Calculated properties

PBEsol gives hexagonal intermetallic HfNiAl (101̄0) (P6̄2m) (11.8 Å thick film) a workfunction of 3.98 eV. PBEsol gives a (100)-oriented surface of orthorhombic CrAs₂ (chromium arsenide) (Cmc2₁) (9.1 Å thick film) (remark: doubtful) a workfunction of 4.53 eV.